[MS0] Ca2AgZn (P4/mmm): near-Fermi-level density of states (DOS, window half-width ≈ 0.2 eV) = 0.737 states/eV per atom
[PBEsol+D3(BJ)] Ga₃AlP₂Bi₂ (P3m1): near-Fermi-level density of states (DOS, window half-width ≈ 0.2 eV) = 0.130 states/eV per atom